Simulation summary

## Pt2Hg2O7 (space group Fd-3m), +2% uniaxial strain along [001], other dimensions held
PET-OMAD-S (machine-learned potential) results
energy relative to the unstrained cell: 3.970 meV/atom
uniaxial stress, positive in tension: 5.227 GPa

## monoclinic GaAl2InO6 (space group Cm), +1% biaxial strain in the (001) plane
DFT (PBE) results
energy relative to the unstrained cell: 1.125 meV/atom
mean in-plane stress, positive in tension: 2.057 GPa